Calculated properties

crystal & symmetry & case & method & remark & result \\
\hline
TiHf2NbC4 & R3m, #160 & neutral C vacancy defect (next to 6 Hf), 32-atom cell, from the pure elements & hybrid DFT (HSE06) & doubtful: it includes the strain energy of another functional's geometry & formation energy E_f 1.40 eV \\
WAlO4 & Cmmm, #65 & Re substitutional on W, 1 in 4 & hybrid DFT (HSE06) & doubtful: a reported test of magnetic order or of stability may not show what is said of it & substitution energy E_sub 0.80 eV \\